First-principles data

Crystal, Symmetry, System, Functional, Remark, Result
the reaction CH3C(O)CC(CH3)O* → CH3CCC(CH3)O* + O* on Mo(110), -, -, optB88-vdW//rev-vdW-DF2, not checked against measurements, reaction energy (each species adsorbed separately) -1.67 eV
gaseous CoF2(NH2), -, name: amidodifluorocobalt, B2GP-PLYP-D3(BJ)//ωB97X-D3(BJ), -, electronic energy of the triplet relative to the quintet 1.09 eV
free-standing (100) slab of monoclinic (P21/c) Hf0.5Zr0.5O2 with 6 cation layers, -, "Hf and Zr ordered in alternating planes, 2 × (O → NH) per face per 27 Å² surface cell", HSE06 on r2SCAN+rVV10 geometries, not checked against measurements; sensitive to the arrangement of H, "magnitude of the difference between its faces' vacuum levels 0.00 eV; change in ionisation energy from the bare film (from the bulk band edge, mean of both faces) -1.76 eV"
two-atom system of uncharged N and In in free space, -, "b = 0 trajectory on the lowest electronic state found, as a function of relative translational energy", scalar-relativistic PBE0, not checked against measurements, distance of closest approach (at 1000 eV) 0.4441 Å; distance of closest approach (at 3000 eV) 0.2852 Å
the reaction SiCl3N(CH3)2* → N(CH3)2* + SiCl3* on Si-terminated C49-TiSi2(021) (axes a < c < b), -, -, optB88-vdW//rev-vdW-DF2, "the same calculation in rev-vdW-DF2 missed its lab check; only an estimate, as no saddle converged", activation barrier from the adsorbed reactant 1.70 eV; energy of the transition state relative to the gas-phase reactant 0.90 eV
β-Si3N4, -, "substitutional C impurity at the N site, most stable geometry for each charge state", DFT-r2SCAN, its two charges lie on unlike sites or axes; not checked against measurements, transition level above valence band (0/-1) 1.50 eV; pressure coefficient of the transition level's height above the valence band (0/-1) -2 meV/GPa; pressure coefficient of the transition level's depth below the conduction band (0/-1) 17 meV/GPa
amorphous In2O3, -, "O atom (neighbours In at 2.09 Å (which has 6 O), In at 2.14 Å (5 O), In at 2.17 Å (6 O), In at 2.20 Å (5 O); 3.01 Å from the defect) at an O vacancy (charge 0; the missing O was bonded to 4 In; nearest metals In at 1.6 Å, In at 1.8 Å, In at 2.2 Å, In at 2.5 Å and In at 3.6 Å), 1 eV broadening, energy scale calibrated to ZnO's measured peak", LAK with a full core hole on r2SCAN geometries, such values missed their lab check; a learned potential made the glass, onset of the O K-edge absorption (where the cross-section reaches 0.25 Mb) 531.53 eV; centroid of the O K-edge absorption (over 528 to 548 eV) 538.62 eV; peak energy of the O K-edge absorption (1st of 3 peaks) 533.7 eV; peak energy of the O K-edge absorption (2nd of 3 peaks) 538.4 eV; peak energy of the O K-edge absorption (3rd of 3 peaks) 545.6 eV
aqueous half-reaction [Cu(C2H8N2)(H2O)3]²⁺ + e⁻ ⇌ [Cu(C2H8N2)(H2O)]⁺ + 2 H2O, -, "ligand, in any protonation state: ethylenediamine", PBE0-D3(BJ)/SMD//B3LYP-D4 with 12 explicit outer waters, the method's mean absolute error on like measurements is 0.19 V, standard reduction potential vs SHE -0.16 V
a-InGaZnO4 model prepared by cooling at 3 K/ps, -, "O atom (bonded to 2 In and 2 Zn at 1.97 to 2.21 Å), non-defective cell, melt-quench realization 8", DFT-r2SCAN, such values missed their lab check; a learned potential made the glass, quadrupole coupling C_Q of ¹⁷O 1.10 MHz; field-gradient asymmetry η 0.77
single Ru adatom on Ru(0001) with 25% of the surface-layer atoms replaced by Ag, -, -, RPBE, the same calculation in r2SCAN+rVV10 missed its lab check on metal adatoms; the added element's arrangement is assumed, adsorption energy from the free atom (negative if bound) -5.205 eV
two-atom system of uncharged Se and I in free space, -, "lowest state found, referenced to the free atoms", scalar-relativistic PBE0, not checked against measurements, interaction energy (2.2 Å apart) -1.747 eV; interaction energy (2.4 Å apart) -2.317 eV
gas-phase dissociative ionization e⁻ + AsH(NHMe)2 → AsH(NHMe)⁺ + NHMe + 2 e⁻, -, -, PBE0-D3(BJ)//ωB97X-D3(BJ), not checked against measurements, thermochemical threshold energy at 0 K 9.56 eV
Mo6InS8, "R-3, no. 148", geometry optimized at the r²SCAN level, LAK, -, "product ρλ of resistivity and mean free path (constant mean free path, along a) 55.7 ×10⁻¹⁶ Ω m²; product ρλ of resistivity and mean free path (constant mean free path, along c) 28.9 ×10⁻¹⁶ Ω m²; product ρλ of resistivity and mean free path (constant mean free path, from the conductivity's mean over directions) 42.5 ×10⁻¹⁶ Ω m²"
"SiOCH model surface of methylated a-SiO2 (2.8 Si-CH3/nm², 1.4 OH/nm²)", -, "reaction HCOOH → O2CH* + H* (by O-H scission, opening one of the surface's Si-O bonds), lateral cell area: 1.45 nm²", HSE06-D3(BJ)//r2SCAN+rVV10, not checked against measurements; one patch of a glass that a learned potential made; the slab may have a lower form, reaction energy (from the separated reactants to the adsorbed products) 0.27 eV
wurtzite AlN with Gd on 33.3% of the cation sites, -, "(0001) film at 0% biaxial strain, one quasi-random Al32Gd16N48 cell", DFT-PBEsol, not checked against measurements, lattice constant a 3.354 Å; lattice constant c 5.220 Å
amorphous 3:1:1 indium-gallium-zinc oxide, -, "Ga atom (neighbours O at 1.86, 1.93, 1.96 and 2.04 Å; nearest metal Zn at 2.90 Å; 1.7 Å from the defect) at an O vacancy (charge +1; the missing O was bonded to 3 In and 1 Ga; nearest metals Ga at 1.7 Å, In at 2.2 Å, In at 2.5 Å, In at 2.9 Å and In at 3.4 Å)", HSE06 on r2SCAN geometries, a learned potential made the glass; this form is never the stable one in HSE06, net s spin on the atom (in its PAW sphere) 0.041 electrons; net p spin on the atom (in its PAW sphere) 0.055 electrons; net d spin on the atom (in its PAW sphere) 0.011 electrons